DFT results

According to HSE06, NiWS$_4$ (space group P2/c, no. 13) has a lowest optical phonon frequency at Γ (imaginary shown as negative) of -86.59 cm^-1. According to r²SCAN, Ba$_2$MnZn$_2$As$_2$O$_2$ (space group I4/mmm, no. 139) ((001) biaxial strain, ε = +1%) has a lowest optical phonon frequency at Γ (imaginary shown as negative) of 60.11 cm^-1. According to r²SCAN, ordered Li$_{0.5}$Na$_{0.5}$NbO$_3$ (space group Pmm2, no. 25) has a lowest optical phonon frequency at Γ (imaginary shown as negative) of 81.97 cm^-1, an average ε$_∞$ of 4.474 and a directionally averaged long-wavelength refractive index of 2.115. At the PBEsol level, Rb$_2$CdF$_2$Cl$_2$ (space group I4/mmm, no. 139) shows a lowest optical phonon frequency at Γ (imaginary shown as negative) of 52.29 cm^-1, an average ε$_∞$ of 2.686, a directionally averaged long-wavelength refractive index of 1.639 and a Δn (n$_e$ − n$_o$) of 0.051. According to HSE06, NbWAl (space group Cmcm) has a lowest optical phonon frequency at Γ (imaginary shown as negative) of 72.70 cm^-1. At the rVV10 level, BaGaAlSe$_4$ (space group P4/nbm, no. 125) ((001) biaxial strain, ε = +1.5%) shows a lowest optical phonon frequency at Γ (imaginary shown as negative) of 31.01 cm^-1. According to r²SCAN, Ba2WO5 (space group Pnma) has a lowest optical phonon frequency at Γ (imaginary shown as negative) of 36.44 cm^-1, an average ε$_∞$ of 4.221 and a directionally averaged long-wavelength refractive index of 2.054. At the r²SCAN level, ordered SnSe$_{0.5}$S$_{1.5}$ (space group R$\bar{3}$m, no. 166) ((0001) biaxial strain, ε = +1.2%) shows a lowest optical phonon frequency at Γ (imaginary shown as negative) of 59.45 cm^-1.